Simulation summary

r2SCAN+rVV10 run on MeCN (P2_1/c) finished: n-type DOS effective mass = 2.4 m_0, 300 K effective density of conduction-band states N_C = 9.5e+19 cm⁻³, energy separation to the next conduction band = 0.13 eV, effective hole mass = 6.6 m_0, density of states effective mass of holes = 17 m_0, hole effective density of states (Nv) at 300 K = 1.7e+21 cm⁻³